Computed values

Task: estimate the r²SCAN result for a K interstitial (Kᵢ) in monoclinic ZrO₂.
Answer: shortest K–O bond length, q = 0 2.26 angstrom